SiSn in Cm, +1% biaxial strain in the (001) plane by PBE => energy relative to the unstrained cell 1.849 meV/atom, mean in-plane stress, positive in tension 1.045 GPa